[PBE0-D3(BJ)] the gas-phase reaction ReBr4 → ReBr3 + Br (remark: a ground state's spin is unsure): Re-Br distance to the leaving ligand in the reactant = 2.370 Å, total Wiberg-Mayer bond order to the leaving ligand = 0.99, relaxed force constant of the bond that breaks = 228 N/m, Bader charge on the leaving ligand in the reactant = -0.36 e, electronic dissociation energy to unrelaxed fragments = 315 kJ/mol